Simulation summary

With DFT-HSE06, we obtain for PdF4 in Fdd2, #43 a theoretical band gap of 3.0 eV. Calculations on C26H22Cl2IrN6 in P-1, #2 with DFT-HSE06 yield a theoretical band gap of 0.9 eV. With DFT-HSE06, we obtain for Ni5SnS in P4/mmm, #123 a theoretical band gap of 0.0 eV. With DFT-HSE06, we obtain for FePdCl6 in C2/c a theoretical band gap of 1.9 eV. Calculations on TlTmSnBr6 in P312, #149 with r2SCAN+rVV10 (remark: 4f levels left out) yield a theoretical band gap of 3.5 eV. Calculations on LaY2Mg5 in I4/mmm, #139 with DFT-r2SCAN yield a theoretical band gap of 0.0 eV. With DFT-HSE06, we obtain for Ba2Pd6AuSb in C2/m, #12 a theoretical band gap of 0.0 eV. Calculations on CoRhIr2 in C2/m with DFT-HSE06 yield a theoretical band gap of 0.0 eV. Calculations on RbCrPuO6 in P21, #4 with DFT-HSE06 yield a theoretical band gap of 3.1 eV. With DFT-HSE06, we obtain for K2Pd2NpSe4 in C2/m, #12 a theoretical band gap of 0.0 eV. Calculations on MgPt3(SO4)6 in R3 with DFT-HSE06 yield a theoretical band gap of 2.1 eV. Calculations on Li4FePtO6 in C2, #5 with DFT-HSE06 yield a theoretical band gap of 0.3 eV. Calculations on CaCo4O8 in C2/m, #12 with DFT-HSE06 yield a theoretical band gap of 1.7 eV. Calculations on ScZr2Rh in P4mm, #99 with DFT-r2SCAN yield a theoretical band gap of 0.0 eV. With DFT-HSE06, we obtain for CdUO2(TeO3)2 in C2/m, #12 a theoretical band gap of 3.8 eV. Calculations on CaBi2Cu2O4Se2 in I4/mmm, #139 with DFT-HSE06 yield a theoretical band gap of 0.0 eV.